crystal  system  method  remark  result
α-cristobalite SiO2(101) with 4.9 NH2 per nm²  etch step (*O)3Si(NH2) + HF(g) → (*O)3SiF + NH3(g) (HF replacing NH2), 1.63 nm² cell  transition-state theory on HSE06-D3(BJ)//r2SCAN+rVV10 with a ωB97M-V cluster correction  r2SCAN+rVV10 missed its lab check on barriers; the surface is metastable, as it has a lower form  log10(r/s⁻¹) for barrier crossing per vacant site from the gas at 1 Torr and 25 °C -4.4; log10(r/s⁻¹) for barrier crossing per vacant site from the gas at 1 Torr and 250 °C -1.6; log10(r/s⁻¹) for barrier crossing per vacant site from the gas at 1 Torr and 600 °C -0.1; log10 of the rate constant in s⁻¹ for passage from the adsorbed state through the TS at 25 °C -3.7; log10 of the rate constant in s⁻¹ for passage from the adsorbed state through the TS at 250 °C 3.1; log10 of the rate constant in s⁻¹ for passage from the adsorbed state through the TS at 600 °C 6.8
Ge(111), with one H on each top Ge atom  etch step (*Ge)3Ge(CH3) + HF(g) → (*Ge)2GeF(CH3) + *GeH (HF breaking the Ge-Ge back bond), 1.25 nm² cell  transition-state theory on RPBE//r2SCAN+rVV10  r2SCAN+rVV10 missed its lab check on barriers  log10(rate/s⁻¹) per free site, from the gas at 1 Torr and 25 °C -33.7; log10(rate/s⁻¹) per free site, from the gas at 1 Torr and 250 °C -18.1; log10(rate/s⁻¹) per free site, from the gas at 1 Torr and 600 °C -9.7
Cl-terminated Si(100)-(2×1) (one Cl per dimer atom)  etch step (*Si)2(*SiCl)SiCl + CF3(g) → (*Si)(*SiCl)SiCl(CF3) + *Si• (CF3• breaking the Si-Si back bond), 1.18 nm² cell  transition-state theory on r2SCAN+rVV10  this method missed its lab check on barriers; a higher saddle may lie on the way; a lower path may exist; semilocal DFT tends to lower or remove radicals' barriers  log10(r/s⁻¹) for barrier crossing per vacant site from the gas at 1 Torr and 25 °C -12.0; log10(r/s⁻¹) for barrier crossing per vacant site from the gas at 1 Torr and 250 °C -6.4; log10(r/s⁻¹) for barrier crossing per vacant site from the gas at 1 Torr and 600 °C -3.3; log10 of the rate constant in s⁻¹ for passage from the adsorbed state through the TS at 25 °C -3.4
β-Si3N4(0001) with 6.0 NH2 and 6.0 NH per nm²  reaction N-SiH(NH2)2* + NH3 → N-Si(NH2)3* + H2 (co-reactant's ligand exchange; following N-H* + SiH2Cl2 → N-SiH2Cl* + HCl and then N-SiH2Cl* + NH3 → N-SiH2(NH2)* + HCl and then N-SiH2(NH2)* + NH3 → N-SiH(NH2)2* + H2; the grafted Si is bonded to one NH of the surface), 1.50 nm² cell  transition-state theory on HSE06-D3(BJ)//r2SCAN+rVV10  r2SCAN+rVV10 missed its lab check on barriers; a higher saddle may lie on the way  log10(r/s⁻¹) per free site from the gas at 1 Torr and 100 °C -15.4; log10(r/s⁻¹) per free site from the gas at 1 Torr and 200 °C -11.8; log10(r/s⁻¹) per free site from the gas at 1 Torr and 300 °C -9.4; log10(r/s⁻¹) per free site from the gas at 1 Torr and 400 °C -7.7; lg(k/s⁻¹) for passage over the barrier from the adsorbed state at 100 °C -10.2; lg(k/s⁻¹) for passage over the barrier from the adsorbed state at 200 °C -5.8